DFT results

1. bare W(110), methoxo(methyl)bis(methylcyclopentadienyl)hafnium adsorbed on a full inhibitor layer of aniline (bound by aniline → C6H6N* + ½ H2; 2.0 per nm²), 1.48 nm² cell: r2SCAN+rVV10 nearest-neighbor distance from the molecule's C to surface W 2.80 angstrom, precursor Hf height above the top non-hydrogen atom of the undisturbed layer 2.5 angstrom, net QTAIM (Bader) charge of the adsorbed species -0.05 e